{"formula": "the gas-phase dissociation AsH2(CF3) → AsH2 + CF3", "xc": "r²SCAN-D4//ωB97X-D3(BJ)", "remark": "not checked against measurements", "D_0 [eV]": 2.53}
{"formula": "gas-phase dissociation Hf(NMe2) → Hf + NMe2", "xc": "B2GP-PLYP-D3(BJ)//ωB97X-D3(BJ)", "remark": "not checked against measurements; an atom's spin-orbit lowering may be too small", "D_0 [eV]": 4.03}
{"formula": "gas-phase dissociation SnMe3(iPr) → SnMe2(iPr) + CH3", "xc": "ωB97M-V//ωB97X-D3(BJ)", "remark": "not checked against measurements", "D_0 [eV]": 2.98}
{"formula": "homolytic cleavage of the Os–H bond in gaseous OsH", "xc": "PBE0-D3(BJ)//ωB97X-D3(BJ)", "remark": "not checked against measurements", "D_0 [eV]": 2.64}
{"formula": "gas-phase dissociation n-C3F7OCH3 → CF3CF2CF2OCH2 + H", "case": "parent molecule: heptafluoropropyl methyl ether", "xc": "PBE0-D3(BJ)//ωB97X-D3(BJ)", "remark": "not checked against measurements", "D_0 [eV]": 4.13}
{"formula": "SiClBrI2 → SiBrI2 + Cl (gas phase)", "xc": "PBE0-D3(BJ)//ωB97X-D3(BJ)", "remark": "not checked against measurements", "D_0 [eV]": 4.24}
{"formula": "the gas-phase dissociation FeCp(SiH3)(CO)2 → FeCp(SiH3)(CO) + CO", "xc": "ωB97M-V//ωB97X-D3(BJ)", "remark": "not checked against measurements; the double hybrid and the other functionals disagree", "D_0 [eV]": 1.64}
{"formula": "gas-phase dissociation MoCl2(PMe3)2 → MoCl2(PMe3) + PMe3", "xc": "r²SCAN-D4//ωB97X-D3(BJ)", "remark": "not checked against measurements; a ground state's spin is unsure", "D_0 [eV]": 1.46}
{"formula": "reaction Sb(SiH3)3(g) → Sb(SiH3)2(g) + SiH3(g)", "xc": "r²SCAN-D4//ωB97X-D3(BJ)", "remark": "not checked against measurements", "D_0 [eV]": 2.37}
{"formula": "gas-phase dissociation PH2(OMe) → PH(OMe) + H", "xc": "PBE0-D3(BJ)//ωB97X-D3(BJ)", "remark": "not checked against measurements", "D_0 [eV]": 3.16}
{"formula": "BHFCl → BHCl + F (gas phase)", "xc": "r²SCAN-D4//ωB97X-D3(BJ)", "remark": "not checked against measurements", "D_0 [eV]": 7.06}
{"formula": "HfF4(NH3) → HfF3(NH3) + F (gas phase)", "xc": "B2GP-PLYP-D3(BJ)//ωB97X-D3(BJ)", "remark": "not checked against measurements", "D_0 [eV]": 7.05}
{"formula": "HfOI2 → HfI2 + O (gas phase)", "xc": "CCSD(T)//ωB97X-D3(BJ)", "remark": "not checked against measurements", "D_0 [eV]": 7.49}
{"formula": "gas-phase dissociation SnCl3(acac) → SnCl3 + acac", "case": "acac: acetylacetonato", "xc": "PBE0-D3(BJ)//ωB97X-D3(BJ)", "remark": "not checked against measurements", "D_0 [eV]": 2.96}
{"formula": "gas-phase dissociation TeCl(OMe) → Te(OMe) + Cl", "xc": "ωB97M-V//ωB97X-D3(BJ)", "remark": "not checked against measurements", "D_0 [eV]": 2.72}
{"formula": "gas-phase dissociation MoCl2(OMe) → MoCl2 + OCH3", "xc": "B2GP-PLYP-D3(BJ)//ωB97X-D3(BJ)", "remark": "not checked against measurements", "D_0 [eV]": 3.97}